Calculated properties

elementary step MoO₂Br₂* + H* → MoO₂Br* + HBr* on Mo(111)
functional: harmonic transition-state theory on rev-vdW-DF2
remark: this method missed its lab check on barriers; probably too high; no saddle, and the path may rise further
lg(k_f/s⁻¹) at 200 °C, site-normalised, unit coverages: -9.3
lg(k_f/s⁻¹) at 300 °C, site-normalised, unit coverages: -5.0
lg(k_f/s⁻¹) at 400 °C, site-normalised, unit coverages: -2.1
log10(k_rev/s⁻¹) at 300 °C, per site at unit coverages: 11.0

CFO* → CF* + O* on Ru(0001)
functional: harmonic transition-state theory on rev-vdW-DF2
remark: this method missed its lab check on barriers
decadic logarithm of the forward rate coefficient in s⁻¹ at 200 °C: 0.9
decadic logarithm of the forward rate coefficient in s⁻¹ at 300 °C: 2.9
decadic logarithm of the forward rate coefficient in s⁻¹ at 400 °C: 4.4
log10(k_rev/s⁻¹) at 300 °C, per site at unit coverages: -5.2